Calculated properties

compound  symmetry  case  functional  result
ordered Ta₀.₅Nb₀.₅Co₃  P4/mmm, No. 123  at p = 8 GPa  DFT-PBE  change in volume -3.030 %
bismuth oxybromide  Pnma, No. 62  under biaxial strain of +0.75% in the (001) plane  DFT-r2SCAN  hole mass (harmonic mean over directions) 1.112 m_e; energy relative to the unstrained cell 0.648 meV/atom; mean in-plane stress, positive in tension 0.616 GPa
Ba₂NF  P3̄m1, No. 164  under biaxial strain of +3% in the (0001) plane  PW91  mean electron mass 0.32 m_e
CsCl-type cobalt monosilicide  Pm3̄m, No. 221  -  DFT-PBE  density of states within about 0.2 eV of the Fermi level 0.823 states/eV per atom; mean Fermi velocity 2.517 10⁵ m/s; spin polarisation near the Fermi level -57.34 %; largest spin moment on one atom 0.604 μB